Computed values

rutile GeO2, germanium-site vacancy (VGe), charge 0, spin 1, about Cs symmetry, nucleus: Ge with 6 O at 1.73 to 2.17 Å, 2.96 Å from the atom with the most spin by HSE06 (remark: a lower, rearranged state exists; the state is in doubt; the ground state is unsure) => CQ(⁷³Ge) 55.3 MHz, η 0.40, ∫(ρ↑ − ρ↓) dV over the atom's Voronoi cell 0.006 electrons, integrated s spin density inside the atomic PAW sphere -0.003 electrons, PAW-sphere p spin population of the atom 0.003 electrons, integrated d spin density inside the atomic PAW sphere 0.005 electrons